First-principles data

Compound & System & Theory & Remark & Result \\
\hline
parallel-stacked bilayer GaSe in the AbbA BccB configuration & at -2% biaxial strain, sites lettered from the bottom, anions in capitals & optB86b-vdW & not checked against measurements & electrostatic potential step (vacuum above minus below) -23.7 mV; interlayer shear mode of rigid layers 12.8 cm-1; interlayer breathing mode of rigid layers 24.6 cm-1; mean electrostatic potential at the upper layer's atoms minus the lower's -23.7 mV \\
bilayer of GaSe-type Ga2SSe (Se-Ga-Ga-S from the bottom) on PtSe2 in AbC BaaB stacking & sites lettered from the bottom, anions in capitals, strained to a common lattice & rev-vdW-DF2 & not checked against measurements & electrostatic potential step (vacuum above minus below) -135.7 mV; interlayer shear mode of rigid layers 15.1 cm-1; interlayer breathing mode of rigid layers 26.3 cm-1 \\
AbC AcB-stacked SnSSe on SnSe₂, with SnSSe ordered S-Sn-Se from the bottom & sites lettered from the bottom, anions in capitals, strained to a common lattice & optB86b-vdW & not checked against measurements & electrostatic potential step (vacuum above minus below) 237.4 mV; interlayer shear mode of rigid layers 17.7 cm-1; interlayer breathing mode of rigid layers 28.6 cm-1 \\
bilayer of boron phosphide on MoSSe (S-Mo-Se from the bottom) midway between AbA Bc and AbA Ca stacking & sites lettered from the bottom, anions in capitals, strained to a common lattice & rev-vdW-DF2 & not checked against measurements & electrostatic potential step (vacuum above minus below) 900.3 mV \\
AbC AcB-stacked PtSSe on SnS₂, with PtSSe ordered S-Pt-Se from the bottom & sites lettered from the bottom, anions in capitals, strained to a common lattice & optB86b-vdW & not checked against measurements & electrostatic potential step (vacuum above minus below) 702.4 mV; interlayer shear mode of rigid layers 16.8 cm-1; interlayer breathing mode of rigid layers 31.0 cm-1 \\
a parallel bilayer of GaSe-type AlSe on GaSe in AbbA BccB stacking & sites lettered from the bottom, anions in capitals, strained to a common lattice & HSE06-D3(BJ) on r²SCAN+rVV10 geometries & not checked against measurements & electrostatic potential step (vacuum above minus below) 17.2 mV \\
bilayer of GaSe-type Ga2SSe (S-Ga-Ga-Se from the bottom) on GaSe in AbbA BccB stacking & sites lettered from the bottom, anions in capitals, strained to a common lattice & HSE06-D3(BJ) on r²SCAN+rVV10 geometries & not checked against measurements & electrostatic potential step (vacuum above minus below) 200.0 mV \\
parallel bilayer of GaSe-type AlS on PtS2 in AbC CaaC stacking & sites lettered from the bottom, anions in capitals, strained to a common lattice & HSE06-D3(BJ) on r²SCAN+rVV10 geometries & not checked against measurements & electrostatic potential step (vacuum above minus below) 37.1 mV \\
bilayer of GaSe-type GaInS2 (S-In-Ga-S from the bottom) on GaSe midway between AbbA BccB and AbbA CaaC stacking & sites lettered from the bottom, anions in capitals, strained to a common lattice & HSE06-D3(BJ) on r²SCAN+rVV10 geometries & not checked against measurements & electrostatic potential step (vacuum above minus below) 368.6 mV \\
bilayer of GaSe-type GaInSe2 (Se-Ga-In-Se from the bottom) in AbbA CaaC stacking & sites lettered from the bottom, anions in capitals & HSE06-D3(BJ) on r²SCAN+rVV10 geometries & not checked against measurements & electrostatic potential step (vacuum above minus below) -489.2 mV \\
3-layer stack of α-In2Se3-type Ga2Se3 (fourfold side down) in AbBcA BcCaB CaAbC stacking & sites lettered from the bottom, anions in capitals & LDA & not checked against measurements; rough, as the gap is nearly or fully closed & electrostatic potential step (vacuum above minus below) -2207.3 mV; out-of-plane 2D polarization (positive upward) -19.544 pC/m \\
AbC CaB-stacked SnSSe on HfSe₂, with SnSSe ordered Se-Sn-S from the bottom & sites lettered from the bottom, anions in capitals, strained to a common lattice & HSE06-D3(BJ) on r²SCAN+rVV10 geometries & not checked against measurements & electrostatic potential step (vacuum above minus below) -262.4 mV \\
bilayer of BiTeBr (Te-Bi-Br from the bottom) midway between AbC AcB and AbC BaC stacking & sites lettered from the bottom, anions in capitals & optB86b-vdW & not checked against measurements & electrostatic potential step (vacuum above minus below) -1545.3 mV \\
AbC AcB-stacked ZrSSe on HfSe₂, with ZrSSe ordered S-Zr-Se from the bottom & sites lettered from the bottom, anions in capitals, strained to a common lattice & rev-vdW-DF2 & not checked against measurements & electrostatic potential step (vacuum above minus below) -9.7 mV; interlayer shear mode of rigid layers 12.8 cm-1; interlayer breathing mode of rigid layers 30.7 cm-1 \\
bilayer of GaSe-type Ga2SeTe (Se-Ga-Ga-Te from the bottom) on ZrSe2 in AbC CaaC stacking & sites lettered from the bottom, anions in capitals, strained to a common lattice & rev-vdW-DF2 & not checked against measurements; rough, as the gap is nearly or fully closed & electrostatic potential step (vacuum above minus below) 493.0 mV \\
an antiparallel bilayer of H-WTe2 on SnS2 in AbC CbC stacking & sites lettered from the bottom, anions in capitals, strained to a common lattice & optB86b-vdW & not checked against measurements; rough, as the gap is nearly or fully closed & electrostatic potential step (vacuum above minus below) 382.6 mV \\
parallel bilayer of MgBr2 on GaSe midway between AbbA BcA and AbbA CaB stacking & sites lettered from the bottom, anions in capitals, strained to a common lattice & HSE06-D3(BJ) on r²SCAN+rVV10 geometries & not checked against measurements & electrostatic potential step (vacuum above minus below) 78.6 mV \\
AbA BcB-stacked Janus bilayer WSSe (Se-W-S/S-W-Se) & under a vertical pressure of 4 GPa, sites lettered from the bottom, anions in capitals & optB86b-vdW & not checked against measurements & electrostatic potential step (vacuum above minus below) -124.2 mV; interlayer shear mode of rigid layers 25.0 cm-1; interlayer breathing mode of rigid layers 44.1 cm-1; splitting of the top two valence bands at K 136 meV; mean electrostatic potential at the upper layer's atoms minus the lower's -123.1 mV \\
AbA–BcB–CaC–BcB–CaC–AbA-stacked 6-layer WSe₂ slab & sites lettered from the bottom, anions in capitals & HSE06-D3(BJ) on r²SCAN+rVV10 geometries & not checked against measurements & electrostatic potential step (vacuum above minus below) -137.3 mV; out-of-plane 2D polarization (positive upward) -1.216 pC/m \\
AbC CaB-stacked ZrSSe on PtSe₂, with ZrSSe ordered Se-Zr-S from the bottom & sites lettered from the bottom, anions in capitals, strained to a common lattice & HSE06-D3(BJ) on r²SCAN+rVV10 geometries & not checked against measurements & electrostatic potential step (vacuum above minus below) -33.7 mV \\
parallel-stacked CdCl₂ (top)/ZrSe₂ (bottom) bilayer in the AbC AbC configuration & sites lettered from the bottom, anions in capitals, strained to a common lattice & HSE06-D3(BJ) on r²SCAN+rVV10 geometries & not checked against measurements & electrostatic potential step (vacuum above minus below) 54.0 mV \\
anti-aligned MgCl₂-on-PtSe₂ bilayer in the AbC BaC registry & sites lettered from the bottom, anions in capitals, strained to a common lattice & rev-vdW-DF2 & not checked against measurements & electrostatic potential step (vacuum above minus below) 170.6 mV; interlayer shear mode of rigid layers 17.0 cm-1; interlayer breathing mode of rigid layers 34.2 cm-1 \\
bilayer of HfSSe (S-Hf-Se from the bottom) in AbC BcA stacking & sites lettered from the bottom, anions in capitals & HSE06-D3(BJ) on r²SCAN+rVV10 geometries & not checked against measurements & electrostatic potential step (vacuum above minus below) -105.4 mV \\
bilayer of BiTeCl (Te-Bi-Cl from the bottom) in AbC BaC stacking & sites lettered from the bottom, anions in capitals & optB86b-vdW & not checked against measurements & electrostatic potential step (vacuum above minus below) -1920.2 mV; interlayer shear mode of rigid layers 14.1 cm-1; interlayer breathing mode of rigid layers 22.8 cm-1 \\
bilayer of GaSe-type In2SeTe (Se-In-In-Te from the bottom) in AbbA BccB stacking & sites lettered from the bottom, anions in capitals & r²SCAN+rVV10 & not checked against measurements & electrostatic potential step (vacuum above minus below) 496.5 mV; electron transfer from the lower layer to the upper 2.56 ×10¹² cm⁻² \\
AbbA CbA-stacked antiparallel heterobilayer of CdCl₂ on GaSe & sites lettered from the bottom, anions in capitals, strained to a common lattice & HSE06-D3(BJ) on r²SCAN+rVV10 geometries & not checked against measurements & electrostatic potential step (vacuum above minus below) 72.8 mV \\
AbA BcB-stacked Janus bilayer MoSSe (Se-Mo-S/S-Mo-Se) & at -4% biaxial strain, sites lettered from the bottom, anions in capitals & optB86b-vdW & not checked against measurements & electrostatic potential step (vacuum above minus below) -59.7 mV; interlayer shear mode of rigid layers 19.0 cm-1; interlayer breathing mode of rigid layers 31.7 cm-1; splitting of the top two valence bands at K 60 meV; mean electrostatic potential at the upper layer's atoms minus the lower's -57.3 mV \\
a bilayer of GaSe-type Ga2SeTe (Se-Ga-Ga-Te from the bottom) in AbbA AccA stacking & sites lettered from the bottom, anions in capitals & HSE06-D3(BJ) on r²SCAN+rVV10 geometries & not checked against measurements & electrostatic potential step (vacuum above minus below) 692.7 mV \\
a bilayer of BiTeI (Te-Bi-I from the bottom) in AbC BcA stacking & sites lettered from the bottom, anions in capitals & optB86b-vdW & not checked against measurements & electrostatic potential step (vacuum above minus below) -778.7 mV; interlayer shear mode of rigid layers 10.5 cm-1; interlayer breathing mode of rigid layers 21.6 cm-1 \\
a bilayer of SnSSe (Se-Sn-S from the bottom) on GaSe in AbbA BcA stacking & sites lettered from the bottom, anions in capitals, strained to a common lattice & HSE06-D3(BJ) on r²SCAN+rVV10 geometries & not checked against measurements & electrostatic potential step (vacuum above minus below) -355.9 mV \\